When Co(CH3CH(CH3)NCHCNCH(CH3)CH3)(ads) on CoSi(100) terminated by a mixed Co/Si layer is calculated with rev-vdW-DF2, the shortest adsorbate-to-substrate Co–Si bond distance is 2.16 Å, the minimum Co-Co bond length between adsorbate and surface is 2.49 Å, the shortest adsorbate-to-substrate N–Si bond distance is 1.82 Å, the shortest adsorbate-to-substrate N–Co bond distance is 2.01 Å, the shortest adsorbate-to-substrate C–Co bond distance is 1.97 Å and the maximum C–C bond distance in the adsorbate is 1.53 Å.
When the gas-phase dissociative electron attachment e⁻ + BCl2(NEt2) → BCl2 + NEt2⁻ is calculated with PBE0-D3(BJ)//ωB97X-D3(BJ) (remark: not checked against measurements), the thermochemical threshold Eth(0 K) is 4.59 eV.
When the gas-phase reaction Ru(acac)2(CO)2 → Ru(acac)2(CO) + CO (acac: acetylacetonate) is calculated with a collision-limit estimate on ωB97M(2)//PBE0-D3(BJ) with Lindemann falloff (remark: not checked against measurements), the log10(k_max / s⁻¹) at 300 °C in 100 Pa N2, with k_max an upper bound on the rate constant is 2.2.
When the Al_B defect in cubic BAs is calculated with DD-RSH-CAM, the only stable charge state is 0.00 e.
When a C atom (in CH3; bonded to 3 H, and to Si of the surface) of reacted HfCp2Me2 (split into C11H13ClHf (with Cl from the slab, with no bond to the surface) and CH3 (on Si)) on 2×1-reconstructed Si(100) slab with both atoms of every dimer singly Cl-terminated (0.85 nm⁻² coverage) is calculated with PBEsol ΔSCF on r2SCAN+rVV10 geometries (remark: not checked against measurements; other products may be lower), the core-level C 1s binding-energy shift (relative to C bonded to 3 H and Hf in gaseous HfCp2Me2) is 0.47 eV.
We ran RPBE//r2SCAN+rVV10 on the etch step (*Ge)2(*GeH)GeH + H2O(g) + H2O(g) → (*Ge)2(*GeH)Ge(OH) + H2(g) + H2O(g) (H2O replacing H, with a second H2O as the proton's relay) on Ge(100)-(2×1), with one H on each dimer atom (1.28 nm² cell) (remark: not checked against measurements) and found that its simultaneous adsorption energy of both reactant molecules (below zero when bound) is 0.09 eV, its ΔE (separated reactants → separated products) is 0.10 eV, its energy of reaction from infinitely separated reactants to surface-bound products prior to desorption is 0.08 eV and its energy required to desorb both gaseous products is 0.02 eV.
When the reaction Mo(NtBu)2(NMe2)2 → Mo(NtBu)2(NMe2)* + NMe2* (Mo(NtBu)2(NMe2)2 = bis(tert-butylimido)bis(dimethylamido)molybdenum) at a full inhibitor layer of acetylacetone (enol) (bound by Hacac → C5H7O2* + ½ H2; 3.4 per nm²), less one molecule per cell, on bare TiN(100) slab (1.78 nm² periodic slab, gas held at 10 Pa) is calculated with transition-state theory on rev-vdW-DF2//r2SCAN+rVV10 (remark: not checked against measurements; an unconfirmed saddle; with estimated vibrations), the Ea(from adsorbed state, 250 °C) in the Arrhenius rate law is 2.43 eV, the decadic logarithm of the rate coefficient in s⁻¹ for reaction out of the adsorbed state at 250 °C is -14.8 and the base-10 logarithm of the reactive sticking coefficient, 250 °C is -30.2.
We ran HSE06-D3(BJ)//r2SCAN+rVV10 on H2 adsorbed on OH-terminated a-SiO2 (4.1 groups/nm²) following O–H* + Mo[N(CH3)2]4(g) → O–Mo[N(CH3)2]3* + HN(CH3)2(g) (simulation cell cross-section 1.45 nm²) (remark: not checked against measurements; one patch of a glass that a learned potential made; the adsorbed molecule has a nearly broken bond; the slab has a lower form) and found that its E_ads of the molecule (negative = bound) is 0.10 eV.
We ran PBEsol ΔSCF on r2SCAN+rVV10 geometries on a W atom (in F5W; bonded to 5 F, and to 2 O of the surface) of the adsorbed product of the step O-H* + WF6 → O-WF5* + HF on hydroxylated wurtzite ZnO(0001) with a bridging OH density of 5.6 × 10¹⁴ cm⁻² (0.92 nm⁻² coverage) (remark: its lab check passed, but had no case like this; the slab has an unscreened polarization field; the slab's own field lowers the top's lines by roughly 0.2 eV against the substrate's; its calibration, in a metal, may not carry over; the product may have lower forms; less sure, as electrons probably drifted into a level that the hole pulls down; functionals disagree widely; less sure for a transition metal in a compound) and found that its W 4f7/2 binding energy (referenced to the vacuum level of the adsorbate-free surface, calibrated to one measured line) is 38.77 eV.
We ran r2SCAN ΔSCF on r2SCAN+rVV10 geometries on an N atom (in H3NSi3; bonded to 3 Si, and to Rh of the surface) of reacted trisilylamine (split into H3NSi3 (on Rh) and 6 × H (on Rh)) on pristine rhodium (111) substrate (1.01 nm⁻² coverage) (remark: its lab check passed, but had no case like this; other products may be lower) and found that its EB(N 1s) (EF = 0, calibrated to one experimental line) is 397.03 eV.
When the etch step HBr(g) → Br (on 1 Ru) + H (on 1 O) (HBr splitting its H-Br bond, starting over Ru and O) on Ru(0001), with a quarter layer of O in hcp hollows (2×2) (1.01 nm^2 surface supercell) is calculated with r2SCAN+rVV10 (remark: not checked against measurements; no saddle was found), the Ea from the initial state of the path is 0.00 eV.
We ran r2SCAN on an O atom (bonded to 1 Ga and 2 Zn; to 2 Ga and 2 Zn without the defect; 3.20 Å from the defect) at interstitial H (charge -1; as H on metal; nearest metals Zn at 1.6 Å, Ga at 2.4 Å, Ga at 2.6 Å, Zn at 3.3 Å and Zn at 3.4 Å) in a-InGaZnO4 (cooling rate 270 K/ps) (remark: not checked against measurements; a learned potential made the glass; usually not the lowest form at this charge; includes a lasting rearrangement of the glass; without the cell's charged background, about 0.2 eV higher per unit of positive charge; with the core hole its sign may differ) and found that its initial-state O 1s core-level binding energy shift relative to the O average in the defect-free film is -0.28 eV and its initial-state O 1s core-level binding energy shift relative to the same atom in the defect-free structure is -0.72 eV.
When Li/Ga co-substituted wurtzite ZnO with cation-site fractions of 25% Li and 25% Ga (stress-free, Zn24Li12Ga12O48 SQS supercell, one configuration) is calculated with r2SCAN (remark: not checked against measurements), the kt^2 is 9.4 %.
When an O atom (in C4FeO4; bonded to C; one of 4 alike) of reacted Fe(CO)5 (split into C4FeO4 (on Cu) and CO (on Cu)) on pristine copper (111) substrate (1.14 nm⁻² coverage) is calculated with r2SCAN+rVV10 (remark: other products may be lower), the d_O-C is 1.17 Å and the height above the topmost non-hydrogen atom of the adsorbate-free surface is 2.5 Å.
We ran rev-vdW-DF2 on the reaction Co(CO)* → Co* + CO* on Si-terminated CoSi2(111) precovered with 2.7 Co per nm² (1.12 nm² cell) (remark: this method missed its lab check on clean surfaces' barriers; only an estimate, as no saddle converged) and found that its activation energy from the adsorbed reactant is 0.97 eV and its change in transition-state energy from the clean surface, with both energies relative to the gas is -0.42 eV.
We ran RPBE on rescaled r2SCAN geometries on the O_i defect in Zr [P63/mmc] (in equilibrium with H2O and H2 at 1 bar each, compound phases excluded) (remark: the same calculation in r2SCAN missed its lab check on heats of solution; beyond the dilute limit, so only a formal value) and found that its log10 of the oxygen solubility (atoms per host atom) at 100 °C is 36.9, its log10 of the oxygen solubility (atoms per host atom) at 400 °C is 19.6 and its log10 of the oxygen solubility (atoms per host atom) at 800 °C is 11.7.
When Tc on Ga's site in β-Ga2O3 [C2/m] (on the Ga site with 4 O neighbours at a mean 1.84 Å, net spin 1 μB at charge +3 and 2 μB at charge +2, in a metastable form at charge +2) is calculated with HISS (remark: the host also self-traps holes; such barriers missed their lab check, and real ones can be far lower), the classical barrier for hole capture at charge state +2 (configuration-coordinate diagram) is 0.00 eV and the activation barrier for capture of a hole at charge +2, Marcus model is 0.00 eV.
When the reaction MoCl5 → MoCl4* + Cl* (opening one of the surface's Si-N bonds) on a-Si3N4 (F: 4.3 nm⁻², NH: 4.3 nm⁻²) (1.16 nm² periodic slab, gas held at 10 Pa) is calculated with transition-state theory on r2SCAN+rVV10 (remark: this method missed its lab check on sticking probabilities; its edge-sharing tetrahedra may be unusually reactive; one patch of a glass that a learned potential made; the product can fall back, so it assumes a further step that takes 1 s; the slab has a lower form; with estimated vibrations), the log10 of the site-normalised net rate (s⁻¹) at 150 °C, parallel reactions not considered is -3.0, the log10 of the site-normalised net rate (s⁻¹) at 250 °C, parallel reactions not considered is -5.0, the log10 of the site-normalised net rate (s⁻¹) at 350 °C, parallel reactions not considered is -6.4 and the log10 of the site-normalised net rate (s⁻¹) at 450 °C, parallel reactions not considered is -7.4.
When the intermediate in the aqueous oxidation of the Si-Ge bond of SiH3-GeH3 (a cluster model of SiGe) by HO2⁻ (3 further explicit waters, etchant at 1 mol/L, multistep oxidation; at this point: adduct) is calculated with B3LYP-D4/C-PCM, the Si–Ge_LG distance (LG: leaving group) is 2.565 Å, the Si–O distance to the incoming group is 1.858 Å and the angle between the newly formed bond and the leaving-group bond is 174 deg.
When surface decomposition of Mo(CH2CHCH)* to Mo* + CH2CHCH* over Mo(110) is calculated with r2SCAN+rVV10//rev-vdW-DF2 (remark: the same calculation in rev-vdW-DF2 missed its lab check), the activation energy from the adsorbed reactant is 0.38 eV.
We ran CCSD(T)//ωB97X-D3(BJ) on the Cr⁺ + OH⁻ ion-pair channel in electron collisions with gas-phase Cr(OH) (remark: not checked against measurements) and found that its thermochemical threshold Eth(0 K) is 8.76 eV.
When an O atom (neighbours Ga at 1.87 Å (which has 3 O), Zn at 2.01 Å (4 O), Zn at 2.01 Å (4 O), In at 2.14 Å (6 O); 2.82 Å from the defect) at an O vacancy (charge +1; the missing O was bonded to 2 Ga and 1 Zn; nearest metals Ga at 1.5 Å, Ga at 1.8 Å, Zn at 2.0 Å, In at 3.2 Å and Zn at 3.2 Å) in amorphous In-Ga-Zn oxide (In:Ga:Zn = 1:1:2) is calculated with HSE06 on r2SCAN geometries (remark: not checked against measurements; a learned potential made the glass; the structure isn't a minimum in HSE06; this form is never the stable one in HSE06), the oxygen-17 isotropic hyperfine coupling (HFC) is -34.4 MHz, the ¹⁷O HFC tensor principal value of least magnitude is -21.6 MHz, the ¹⁷O hyperfine tensor eigenvalue of second-largest magnitude is -21.9 MHz and the largest-magnitude principal component of the oxygen-17 hyperfine interaction is -59.8 MHz.
We ran r2SCAN + Boltzmann transport with a constant mean free path on filled beta-Mn-type Ni2Mo3N (relaxed using the r2SCAN functional) (remark: this method missed its lab check; may not be converged; the bands' parts of the mean Hall coefficient nearly cancel, so unequal scattering could change even its sign) and found that its nH(295 K) from the magnitude of the mean Hall coefficient is 5.40 ×10²² cm⁻³ and its Hall mobility per nm of mean free path at 295 K is 0.284 cm2/V·s.
When gaseous HMe-amd (name: N,N'-dimethylacetamidine) is calculated with ωB97M-V//ωB97X-D3(BJ), the first vertical ionization energy is 8.24 eV and the adiabatic ionisation energy is 7.84 eV.